Calculated properties

Formula; Symmetry; Functional; Remark; Mixing energy relative to V2CrCo and Nb2CrCo in the P4/mmm structure [meV/atom]
NbVCrCo; I4/mmm; r²SCAN; doubtful: the reference from which the result counts may be unsound; -17.87